| Formula | Space group | Case | Functional | Remark | Result |
|---|---|---|---|---|---|
| NiPtNb<sub>2</sub> | P4/mmm | neutral platinum-on-niobium antisite, 32-atom cell, μ<sub>i</sub> = μ<sub>i</sub>(pure element) | BEEF-vdW | doubtful: it includes the strain energy of another functional's geometry | formation energy -0.14 eV |
| Au<sub>2</sub>PtY | I-4m2 | neutral platinum-on-gold antisite (site 1 of 2), calculated in a cell of 36 atoms | SOGGA | - | density of states within about 0.4 eV of the Fermi level 0.319 states/eV per atom |
| PtZrS<sub>3</sub>Se | P3m1 | neutral platinum monovacancy, 24-atom cell, μ<sub>i</sub> = μ<sub>i</sub>(pure element) | rev-vdW-DF2 | - | formation energy 3.40 eV |
| Ni<sub>2</sub>Pd<sub>13</sub> | P-1 | neutral palladium-on-nickel antisite, calculated in a cell of 30 atoms | optPBE-vdW | - | density of states within about 0.4 eV of the Fermi level 1.632 states/eV per atom; spin polarisation near the Fermi level -24.40 %; net spin moment of the cell 10.12 μB; largest spin moment on one atom 0.943 μB |
| A15 IrMo<sub>3</sub> | - | lead substitutional on iridium, doped with 25% lead | PBEsol+DMFT | - | largest lasting moment of a d shell in the paramagnet 0.088 μB; largest instantaneous moment of a d shell 1.774 μB |
| SnNiHf<sub>4</sub> | P4/mcc | - | r2SCAN | - | lattice constant a 6.637 Å; lattice constant c 5.483 Å |
| HfSn<sub>2</sub>F<sub>8</sub> | - | neutral fluorine monovacancy (site 3 of 3) in a sheet, calculated in a cell of 33 atoms | vdW-DF-C09 | doubtful | electron affinity 3.33 eV |
| Ba5Sr4Mg | P4/mmm | (110) surface, 6.1 Å film | HISS | doubtful: it includes the strain energy of another functional's geometry | surface energy 0.31 J/m² |
| Y6Al2C | Fm-3m | - | HSE06 | doubtful: it includes the strain energy of another functional's geometry | formation energy -0.42 eV per atom |
| AlAg<sub>2</sub> | P2/m | - | LDA | - | density of states within about 0.4 eV of the Fermi level 0.269 states/eV per atom |
| MnSc<sub>3</sub>S<sub>4</sub> | Pm-3m | - | PBEsol | - | magnetic moment 0.52 μB per atom |
| CuPtRhNb (100) | I-4m2 | film 5.9 angstroms in thickness | PBEsol | - | work function 4.74 eV |